Calculated properties

| formula | symmetry | case | observed | functional | remark | result |
|---|---|---|---|---|---|---|
| PtSi | Pnma | free-standing 0.84 nm thick (100) film, 12 atomic layers, both faces Si-terminated and cut 0.96 Å above the next Pt layer, 300 K, current along [001] | - | RPBE on rescaled r2SCAN geometries | not checked against measurements | ballistic conductance per unit width 3.68 G₀/nm; G$_{ballistic}$/A 0.335 ×10¹⁵ S/m²; (G$_{bal}$/A)/(G$_{bal}$/A)_bulk 0.873; relative conductivity σ/σ$_{bulk}$ (constant-τ approximation, same τ for both) 0.607 |
| uncovered (111) face of rhodium | - | Ru atom (in C8H10O2Ru; bonded to 6 C, and to Rh of the surface) of the adsorbed product of the step Ru(dmbd)(CO)3 → Ru(dmbd)(CO)2* + CO* (dmbd = 2,3-dimethylbutadiene), coverage 1.01 × 10¹⁴ cm⁻² | - | r2SCAN ΔSCF on r2SCAN+rVV10 geometries | its lab check passed, but had no case like this; its calibration, in a metal, may not carry over; the product may have lower forms; less sure for a transition metal in a compound | Ru 3d5/2 core-level binding energy relative to E$_{F}$ (calibrated against one experimental peak) 280.12 eV |
| V_O–2H complex near the a-Al$_{2}$O$_{3}$/bixbyite In$_{2}$O$_{3}$(001) interface | - | depth into In$_{2}$O$_{3}$ (bixbyite) from interface 1: 7.3 Å | - | r2SCAN | one site in one model; a metastable level in HSE06; the passivant doesn't stay bonded at the defect; the same calculation in HSE06 missed its lab check | charge-transition level (+3/+2) above the valence band edge of bixbyite In$_{2}$O$_{3}$ 1.25 eV |
| monoclinic HfO$_{2}$($\bar{1}$11) hydroxylated to 2.3 bridged and 2.3 terminal OH groups/nm² | - | surface Hf atom (bonded to 6 O, and to I of the adsorbate; 1.9 Å below the adsorbate-free surface's top heavy atom; one of 2 alike) beside the adsorbed product of the step O-H* + HfI4 → O-HfI3* + HI, coverage 0.76 × 10¹⁴ cm⁻² | - | HSE06 ΔSCF on r2SCAN+rVV10 geometries | its lab check passed, but had no case like this; its calibration, in a metal, may not carry over; the product may have lower forms; less sure for a transition metal in a compound | binding energy E$_{b}$ of the hafnium 4f7/2 level with respect to the vacuum level of the surface without adsorbates (calibrated to one measured line) 21.35 eV |
| clean (101) face of TiO$_{2}$ in the anatase structure | - | Br atom (bonded to Ti of the surface; accepting an H bond from O) of reacted HBr (split into Br (on Ti) and H (on O)), coverage 0.86 × 10¹⁴ cm⁻² | - | PBEsol ΔSCF on r2SCAN+rVV10 geometries | its lab check passed, but had no case like this; other products may be lower | binding energy E$_{b}$ of the bromine 3d5/2 level with respect to the vacuum level of the surface without adsorbates (calibrated to one measured line) 73.66 eV |
| gaseous CH3Br | - | name: bromomethane | - | CCSD(T)//ωB97X-D3(BJ) | not checked against measurements | adiabatic electron affinity for forming the anion as weakly bound fragments 0.49 eV; anion vertical detachment energy (anion consists of loosely bound fragments) 3.41 eV |
| adsorbed CHOH on W(110) | - | - | - | rev-vdW-DF2 | some starts fell apart, so it may be short-lived | net charge of the adsorbed species by Bader analysis -0.83 e; ΔΦ upon adsorption (1 adsorbate per 1.14 nm²) -0.25 eV; largest harmonic frequency of the adsorbed species 3508 cm⁻¹ |
| SiH$_{4}$ adsorbed on the bare a-InGaZnO$_{4}$ surface (a = amorphous) | - | coverage 0.86 per nm², reacted: split into SiH3 (on O) and H (on Ga), 1 Si-H bond opened | - | RPBE-D3//r2SCAN+rVV10 | not checked against measurements; one small patch, and a learned potential made the glass; other products may be lower | reactive adsorption energy from the gas (negative if exothermic) -1.68 eV |
| amorphous phase of In-Ga-Zn-O with 10:1:1 cation stoichiometry | - | In atom (neighbours O at 2.06, 2.12, 2.17, 2.20, 2.35 and 2.43 Å; nearest metal In at 3.25 Å; 5.93 Å from the defect) at an O vacancy holding one H (charge 0; as H on metal; the missing O was bonded to 4 In; nearest metals In at 1.9 Å, In at 2.3 Å, Zn at 2.6 Å, In at 2.8 Å and In at 2.9 Å) | - | LAK on r2SCAN geometries | not checked against measurements; a learned potential made the glass; it may ionize in a larger cell; the isotropic part lacks core polarization; this form is never the stable one in HSE06 | ¹¹⁵In Fermi contact hyperfine coupling 92.0 MHz; ¹¹⁵In HFCC (smallest-magnitude principal component) 89.0 MHz; ¹¹⁵In hyperfine interaction along the principal axis of second-strongest coupling 89.0 MHz; largest-magnitude eigenvalue of the In-115 hyperfine matrix 98.0 MHz |
| vacancy-compensated Y-doped Pca2₁ Hf$_{0.5}$Zr$_{0.5}$O$_{2}$, Y on 6.25% of cation sites and vacancies on 1.56% of O sites | - | film orientation (111), +3% biaxial strain, Hf$_{15}$Zr$_{15}$Y$_{2}$O$_{63}$ simulation cell, one quasi-random structure | - | r2SCAN+rVV10 | - | effective coordination number of Y 6.4; average first-shell bond length of Y 2.282 Å; effective coordination number of Hf 6.5; average first-shell bond length of Hf 2.141 Å; effective coordination number of Zr 6.3; average first-shell bond length of Zr 2.146 Å |
| NbOCl$_{2}$(OH)$_{2}$(H$_{2}$O)⁻ (aq) | - | distorted octahedron, spin multiplicity 1 | - | B3LYP-D4/C-PCM with no outer waters | - | niobium–chlorine bond length 2.490 Å; Nb–oxo bond length 1.734 Å; d(Nb–OH) 1.962 Å; Nb–O distance to the aqua ligand 2.519 Å |
| a-SiO$_{2}$ with an OH site density of 4.1 sites/nm² | - | tetrakis(dimethylamido)hafnium adsorbed on a full inhibitor layer of trimethoxy(propyl)silane (bound by Si(nPr)(OMe)3 + H* → SiC5H13O2* + CH4O; 2.8 per nm²), less one molecule per cell,, A = 1.45 nm², P = 10 Pa | - | transition-state theory on r2SCAN+rVV10 | not checked against measurements; one patch of a glass that a learned potential made; the slab has a lower form; with estimated vibrations | log10 of the equilibrium site occupancy (fraction of sites) by the intact molecule at 250 °C, neglecting reactions -7.5 |
| gaseous Pd(C5Me5)2 | - | - | - | ωB97M-V//PBE0-D3(BJ) | a ground state's spin is unsure | singlet–triplet splitting, E$_{T}$ − E$_{S}$ 10.2 kJ/mol |
| aqueous oxidation of the Ge-Ge bond of Ge(SiH3)2(OH)-GeH3 (a cluster model of SiGe) by HO2⁻ | - | 3 additional explicit water molecules, 1 M etchant, single-step oxidation | - | PBE0-D3(BJ)/SMD//B3LYP-D4 | this method missed its lab check | ΔG of the reactant complex vs. separated reactants (25 °C) 4.9 kJ/mol; Gibbs energy of the transition state relative to the separated reactants (2 Ge-O bonds form, Ge-Ge breaks, O-O breaks and H transfer, 25 °C) 68.6 kJ/mol; product-complex free energy at 25 °C, referenced to the free reactants -333.7 kJ/mol |
| amorphous As$_{2}$Se$_{3}$ with one added Au atom | - | charge state +1, averaged over cells | - | r2SCAN | a learned potential made the glass | Bader charge of Au at the migration saddle point 0.08 e; net spin moment at the transition state of migration 0 μB; distance from Au to its nearest atom at the transition state of migration 2.53 Å; transition-state strain energy of the glass matrix for migration 0.35 eV |
| C11b MoSi$_{2}$ (112)[1$\bar{1}$0] symmetric tilt GB with Si on Mo sites | - | boundary loaded with 4.89 solute atoms per nm² | - | r2SCAN | - | minimum Si-Si distance 2.41 Å; nearest-neighbour Si–Mo spacing (minimum) 2.52 Å; silicon solute charge by Bader partitioning -0.05 e; extra boundary-normal displacement of the grains compared with the clean boundary (positive = expansion) 0.46 Å |
| product adduct of MoOF$_{3}$ and SiF(NH$_{2}$)$_{3}$ resulting from the gas-phase reaction between MoOF$_{4}$ and Si(NH$_{2}$)$_{3}$ | - | doublet; second reactant: a molecular model of a K centre, which is a threefold Si with an unpaired electron; surface modeled: silicon nitride | - | ωB97X-D3(BJ) | - | S$_{rel}$ (298 K, 1 bar, separated reactants as zero) -183.7 J/(mol K); r(Mo-N) for the shorter additional inter-reactant bond 2.23 Å; MBO(Mo–N) for the shorter additional inter-reactant bond 0.46; r(Mo-N) for the longer additional inter-reactant bond 2.54 Å; Mo–N Mayer bond order (longer extra bond linking the reactants) 0.26; Hirshfeld charge of the first reactant fragment -0.56 e |
| amorphous phase of In-Ga-Zn-O with 1:1:4 cation stoichiometry | - | Zn atom (bonded to 4 O; 3.71 Å from the defect) at an O vacancy holding one H (charge +1; as H on metal; the missing O was bonded to 4 Zn; nearest metals Zn at 2.1 Å, Zn at 2.3 Å, Zn at 2.4 Å, Zn at 2.6 Å and Zn at 3.3 Å) | - | HSE06 on r2SCAN geometries | such values missed their lab check; a learned potential made the glass; includes a lasting rearrangement of the glass | electric quadrupole interaction constant C_Q(⁶⁷Zn) 16.5 MHz |
| wurtzite GaN with Mg on 25% of the cation sites and Sn on 25% of the cation sites | - | stress-free, one quasi-random Ga24Mg12Sn12N48 cell | - | r2SCAN+rVV10 | - | mean in-plane Born effective charge of Ga (plane normal to c) 2.67 e; mean Z*$_{33}$ of Ga (3 ∥ c) 2.77 e; mean in-plane Born effective charge of Mg (plane normal to c) 1.86 e; mean Z*$_{33}$ of Mg (3 ∥ c) 1.98 e; mean in-plane Born effective charge of Sn (plane normal to c) 3.23 e; mean Z*$_{33}$ of Sn (3 ∥ c) 3.49 e |
| AlCl3 adsorbed on bare β-Ga2O3(010) | - | coverage 0.73 per nm², reacted: split into AlCl2 (on Ga and O) and Cl (on Ga), 1 Al-Cl bond opened | - | r2SCAN+rVV10 | not checked against measurements; counts from the monomer, though the vapour can be largely dimers; the surface is metastable, as it has a lower form; other products may be lower | reactive adsorption energy from the gas (negative if exothermic) -4.70 eV |
| gas-phase dissociative electron attachment e⁻ + TeCl(NMe2) → TeCl⁻ + NMe2 | - | - | - | ωB97M-V//ωB97X-D3(BJ) | not checked against measurements | 0 K thermochemical threshold energy -0.38 eV |
| removal of one fluorine atom from an isolated InOF molecule to leave InO | - | - | - | PBE0-D3(BJ)//ωB97X-D3(BJ) | not checked against measurements | BDE at 0 K 3.82 eV |
| amorphous Si$_{2}$N$_{2}$O surface model with NH$_{2}$, OH and NH groups at respective areal densities of 1.7, 3.4 and 3.4 nm⁻² | - | Mo(CO)6 adsorbed, A = 1.18 nm² per cell | - | transition-state theory on HSE06-D3(BJ)//r2SCAN+rVV10 | not checked against measurements; one patch of a glass that a learned potential made; the slab has a lower form | Arrhenius desorption activation energy of the intact molecule at 250 °C 0.58 eV; log10(k$_{des}$/s⁻¹) for molecular desorption at 150 °C 9.9; log10(k$_{des}$/s⁻¹) for molecular desorption at 250 °C 11.3; log10(k$_{des}$/s⁻¹) for molecular desorption at 350 °C 12.2; log10(k$_{des}$/s⁻¹) for molecular desorption at 450 °C 12.8 |
| initially bare NiSi(010), in the setting Pnma, whose b is the shortest axis, after adsorbing 21.3 H per nm² | - | removal of one surface atom as Ni(g), 1.13 nm² cell | - | r2SCAN+rVV10 | not checked against measurements; a rebuilt layer, which a real surface needn't reach; an upper bound; the starting surface has a lower form | ΔE$_{rem}$ (minimum over sites found, any ligands supplied by the surface) 5.83 eV |
| bare CoSi2(111), ending in a Si-Co-Si trilayer | - | Ti atom (bonded to 4 N, and to Co of the surface) of intact adsorbed Ti(NMe2)4, coverage 0.91 per nm² | - | r2SCAN ΔSCF on r2SCAN+rVV10 geometries | its lab check passed, but had no case like this; its calibration, in a metal, may not carry over; less sure for a transition metal in a compound | Ti 2p3/2 core-level binding energy relative to E$_{F}$ (calibrated against one experimental peak) 455.31 eV |
| oxygen vacancy in amorphous mixed Ga–Zn oxide, metal ratio Ga:Zn = 1:2 | - | realization no. 5 of the 156-atom cell | - | HSE06 + transition-state theory with r2SCAN prefactors | a learned potential made the glass; not checked against measurements | activation energy of the defect's diffusivity at charge +2, 100 to 400 °C 1.62 eV; log10 of the pre-exponential factor of the diffusion coefficient in cm²/s, q = +2, from 100 to 400 °C 0.4 |
| (Gd,Si):ZrO$_{2}$, tetragonal P42/nmc, 6.25% Gd plus 3.12% Si cation-site substitution with compensating vacancies on 1.56% of O sites | - | stress-free, Zr$_{29}$Gd$_{2}$SiO$_{63}$ SQS supercell, one configuration | - | r2SCAN+rVV10 | - | mean net Bader charge of Gd 2.23 e; mean net Bader charge of Zr 2.69 e; mean net Bader charge of Si 3.30 e; mean net Bader charge of O -1.36 e |
| beta-Si$_{3}$N$_{4}$ | P6$_{3}$/m | H–H complex (H$_\text{i}$–H$_\text{i}$), minimum-energy configuration at every charge state | - | HSE06 | not checked against measurements | formation energy change ΔE$_{form}$ of the defect in charge state 0 for a -1.5% hydrostatic change in cell volume 27 meV; formation energy change ΔE$_{form}$ of the defect in charge state 0 for a +1.5% hydrostatic change in cell volume -26 meV; formation enthalpy change of the defect in charge state 0 with -2% equibiaxial strain in the (001) plane 125 meV; formation enthalpy change of the defect in charge state 0 with +2% equibiaxial strain in the (001) plane -112 meV; strain-induced shift in formation energy for the lowest-energy defect orientation, uniaxial stress along [100], -1% strain, q = 0 20 meV; strain-induced shift in formation energy for the lowest-energy defect orientation, uniaxial stress along [100], +1% strain, q = 0 -15 meV |
| amorphous In-Zn oxide (In:Zn = 5:1) | - | O atom (bonded to 3 In; 3.50 Å from the defect) at an O vacancy (charge +2; the missing O was bonded to 2 In and 1 Zn; nearest metals In at 1.9 Å, Zn at 2.0 Å, In at 2.2 Å, In at 3.0 Å and In at 3.2 Å) | - | r2SCAN | such values missed their lab check; a learned potential made the glass; the structure isn't a minimum in HSE06 | oxygen-17 quadrupolar coupling C_Q 4.97 MHz; asymmetry parameter η of the electric field gradient tensor 0.35 |
| regular Si-Si bond with added H near the interface of Si4O5N2 on Si(001) | - | 1.0 angstroms inside the silicon from interface 1 | - | HSE06 | one site in one model; the defect moves or rebonds away from this site; not checked against measurements | dissociation energy for release of a free H atom, defect charge q = 0 in both initial and final states 1.43 eV; dissociation energy to release a free H atom with the Fermi level at the CBM of Si (positive if bound) 1.43 eV |
| Si3≡Si• dangling bond near the HfSiO$_{4}$/Si(001) interface | - | depth 0.6 Å in the Si, lower (001) face against HfSiO$_{4}$, interface 2 | - | HSE06 | one site in one model; this method failed its lab check | ε$_{vert}$(+1→0) − E$_{V}$(Si) 0.42 eV; lattice relaxation energy following the vertical +1 → 0 transition 0.33 eV; ε$_{vert}$(0→+1) − E$_{V}$(Si) -0.21 eV; lattice relaxation energy following the vertical 0 → +1 transition 0.30 eV; ΔQ between the relaxed geometries of charge states +1 and 0 2.8 amu^½ Å |
| InP | F-43m | - | a = 5.869 Å (cubic) | r2SCAN | - | length of lattice vector a 5.906 Å |